When TbY₂AuZn₂ (P3̄m1, #164) is calculated with HSE12, the density of states within about 0.2 eV of the Fermi energy is 0.523 states/eV per atom, the spin polarization ratio near the Fermi energy is -2.27 % and the maximum local spin moment is 6.156 μB.
When PdRhIn₂ (Fm3̄m, #225) is calculated with DFT-PBEsol, the density of states within about 0.2 eV of the Fermi energy is 0.535 states/eV per atom, the Fermi-surface average of v_F is 6.518 10⁵ m/s, the Drude plasma energy ħω_p averaged over directions is 6.518 eV and the directionally averaged resistivity–mean free path product is 8.808 10⁻¹⁶ Ω m².
We ran DFT-PBEsol on Sc₂Zn (Cmcm, #63) and found that its density of states within about 0.2 eV of the Fermi energy is 1.017 states/eV per atom, its G_VRH is 36.89 GPa, its Young's modulus (Voigt–Reuss–Hill average) is 94.21 GPa, its polycrystalline Poisson's ratio ν (Hill average) is 0.277, its polycrystalline longitudinal sound velocity is 5.240 km s⁻¹ and its aggregate shear-wave velocity V_S is 2.910 km s⁻¹.
When ScInCdAl (Pmmm) is calculated with DFT-PBEsol, the density of states within about 0.2 eV of the Fermi energy is 0.346 states/eV per atom, the G_VRH is 49.82 GPa, the Young's modulus (Voigt–Reuss–Hill average) is 123.3 GPa, the polycrystalline Poisson's ratio ν (Hill average) is 0.238, the polycrystalline longitudinal sound velocity is 4.797 km s⁻¹ and the aggregate shear-wave velocity V_S is 2.812 km s⁻¹.
When WVSi2C4 (P3m1) is calculated with rev-vdW-DF2, the density of states within about 0.2 eV of the Fermi energy is 0.399 states/eV per atom.
When Mg₂Ir₂P (P4/mbm, #127) is calculated with DFT (LDA), the density of states within about 0.2 eV of the Fermi energy is 0.561 states/eV per atom.
We ran DFT-HSE06 on Nb₃Au (Pm3̄n, #223) and found that its density of states within about 0.2 eV of the Fermi energy is 1.275 states/eV per atom.
We ran r2SCAN+rVV10 on NiAuSn (I4/mmm, #139) and found that its density of states within about 0.2 eV of the Fermi energy is 0.631 states/eV per atom.
When ordered IrIn₀.₅Ga₀.₅ (P4/mmm, #123) is calculated with MS-PBEl, the density of states within about 0.2 eV of the Fermi energy is 0.308 states/eV per atom and the Fermi-surface average of v_F is 8.081 10⁵ m/s.
When ordered TaGe₀.₅Si₁.₅ (Cm, #8) is calculated with PBEsol+SOC, the density of states within about 0.2 eV of the Fermi energy is 0.276 states/eV per atom.
When Hf3ZrSn2 (P-4m2) is calculated with DFT-HSE06, the density of states within about 0.2 eV of the Fermi energy is 0.559 states/eV per atom.
We ran DFT-r2SCAN on Cu3AsS4 (P-43m) (+2% uniaxial strain along [110], other dimensions held) and found that its density of states within about 0.2 eV of the Fermi energy is 0.305 states/eV per atom, its energy relative to the unstrained structure is 2.952 meV atom⁻¹ and its uniaxial stress (tension positive) is 2.415 GPa.